Calculated properties

a 4-atom Mo cluster on monolayer WS2 (lowest form found, unreacted with the surface) was studied in rev-vdW-DF2 (remark: the same calculation in r2SCAN+rVV10 missed its lab check), where its binding energy per atom relative to isolated adatoms (positive = bound) equals 2.68 eV, its single-atom removal energy, referenced to an isolated adatom on the surface equals 3.96 eV, its formation energy per atom with respect to bulk metal equals 3.07 eV, its energy released per atom on forming the adsorbed cluster from free gas-phase atoms (positive if exothermic) equals 3.69 eV and its dissociation energy into adsorbed 2-atom and 2-atom clusters equals 3.35 eV.
a 2-atom W cluster on bare tetragonal W2N(001), of the β-Mo2N type (lowest form found, unreacted with the surface) was studied in RPBE (remark: the same calculation in r2SCAN+rVV10 missed its lab check; rests on an intact structure that is metastable against reacting with the surface; the surface is metastable, as it has a lower form), where its binding energy per atom relative to isolated adatoms (positive = bound) equals 0.18 eV, its single-atom removal energy, referenced to an isolated adatom on the surface equals 0.36 eV, its formation energy per atom with respect to bulk metal equals 2.31 eV and its energy released per atom on forming the adsorbed cluster from free gas-phase atoms (positive if exothermic) equals 5.34 eV.
Within DFT-PBEsol, a 4-atom Mo cluster on bare α-MoO3(010) (lowest form found, unreacted with the surface) (remark: the same calculation in r2SCAN+rVV10 missed its lab check; an atom lies within the surface; a larger cell may hold a lower, longer shape; the program warned about an electronic state) is found to have a binding energy per atom relative to isolated adatoms (positive = bound) of 0.36 eV, a single-atom removal energy, referenced to an isolated adatom on the surface of 0.01 eV, a formation energy per atom with respect to bulk metal of 0.92 eV, an energy released per atom on forming the adsorbed cluster from free gas-phase atoms (positive if exothermic) of 6.20 eV and a dissociation energy into adsorbed 2-atom and 2-atom clusters of -1.01 eV.
a 2-atom Re cluster on bare α-Al2O3(0001) (lowest form found, unreacted with the surface) was studied in DFT-PBEsol (remark: the same calculation in r2SCAN+rVV10 missed its lab check; the flat form isn't level), where its binding energy per atom relative to isolated adatoms (positive = bound) equals 2.72 eV, its single-atom removal energy, referenced to an isolated adatom on the surface equals 5.43 eV, its formation energy per atom with respect to bulk metal equals 4.59 eV and its energy released per atom on forming the adsorbed cluster from free gas-phase atoms (positive if exothermic) equals 4.20 eV.
a 2-atom Al cluster on bare MgO(100) (lowest form found, unreacted with the surface) was studied in r²SCAN+rVV10 (remark: this method missed its lab check), where its binding energy per atom relative to isolated adatoms (positive = bound) equals 0.66 eV, its single-atom removal energy, referenced to an isolated adatom on the surface equals 1.31 eV, its formation energy per atom with respect to bulk metal equals 1.61 eV and its energy released per atom on forming the adsorbed cluster from free gas-phase atoms (positive if exothermic) equals 2.13 eV.
a 6-atom iridium nucleus on clean TiN(111) (Ti-terminated) (lowest form found, unreacted with the surface) was studied in r²SCAN+rVV10 (remark: this method missed its lab check; a larger cell may hold a lower, longer shape; the program warned about an electronic state; the slab's magnetism may be an artefact), where its binding energy per atom relative to isolated adatoms (positive = bound) equals 0.14 eV and its single-atom removal energy, referenced to an isolated adatom on the surface equals -0.07 eV.
Within DFT-PBEsol, Ir_2 on single-layer MoS2 (lowest form found, unreacted with the surface) (remark: the same calculation in r2SCAN+rVV10 missed its lab check; rests on an intact structure that is metastable against reacting with the surface) is found to have a binding energy per atom relative to isolated adatoms (positive = bound) of 0.68 eV, a single-atom removal energy, referenced to an isolated adatom on the surface of 1.36 eV, a formation energy per atom with respect to bulk metal of 3.61 eV and an energy released per atom on forming the adsorbed cluster from free gas-phase atoms (positive if exothermic) of 4.76 eV.
a 3-atom Ru cluster on the bare InP(110) surface (lowest form found, including any reaction with the surface) was studied in rev-vdW-DF2 (remark: the same calculation in r2SCAN+rVV10 missed its lab check; an atom lies within the surface; it reacts with the surface, and a lower structure may well be missing), where its binding energy per atom relative to isolated adatoms (positive = bound) equals 1.26 eV, its formation energy per atom with respect to bulk metal equals 0.97 eV and its energy released per atom on forming the adsorbed cluster from free gas-phase atoms (positive if exothermic) equals 6.19 eV.
Within r²SCAN+rVV10, cluster of 4 Mn atoms on Ru(0001) (lowest form found, unreacted with the surface) (remark: this method missed its lab check) is found to have a binding energy per atom relative to isolated adatoms (positive = bound) of 0.06 eV, a single-atom removal energy, referenced to an isolated adatom on the surface of 0.04 eV, an energy released per atom on forming the adsorbed cluster from free gas-phase atoms (positive if exothermic) of 3.71 eV and a dissociation energy into adsorbed 2-atom and 2-atom clusters of 0.24 eV.
Within DFT-PBEsol, a 5-atom Cu cluster on Si(100)-(2×1), with one Cl on each dimer atom (lowest form found, unreacted with the surface) (remark: the same calculation in r2SCAN+rVV10 missed its lab check; an atom lies within the surface; rests on an intact structure that is metastable against reacting with the surface) is found to have a binding energy per atom relative to isolated adatoms (positive = bound) of 0.50 eV, a single-atom removal energy, referenced to an isolated adatom on the surface of 0.61 eV, a formation energy per atom with respect to bulk metal of 1.08 eV, an energy released per atom on forming the adsorbed cluster from free gas-phase atoms (positive if exothermic) of 3.00 eV and a dissociation energy into adsorbed 3-atom and 2-atom clusters of 0.90 eV.
Within rev-vdW-DF2, a 3-atom Rh cluster on α-cristobalite SiO2(101) with 2.4 OSiMe3 and 2.4 OH per nm² (lowest form found, unreacted with the surface) (remark: the same calculation in r2SCAN+rVV10 missed its lab check; an atom lies within the surface; may include a change of the surface itself; rests on an intact structure that is metastable against reacting with the surface; the flat form isn't level) is found to have a binding energy per atom relative to isolated adatoms (positive = bound) of 0.98 eV and a single-atom removal energy, referenced to an isolated adatom on the surface of 1.67 eV.
cluster of 3 Co atoms on Pt(111) (lowest form found, unreacted with the surface) was studied in RPBE (remark: the same calculation in r2SCAN+rVV10 missed its lab check), where its binding energy per atom relative to isolated adatoms (positive = bound) equals 0.24 eV, its single-atom removal energy, referenced to an isolated adatom on the surface equals 0.62 eV, its formation energy per atom with respect to bulk metal equals 0.69 eV and its energy released per atom on forming the adsorbed cluster from free gas-phase atoms (positive if exothermic) equals 3.66 eV.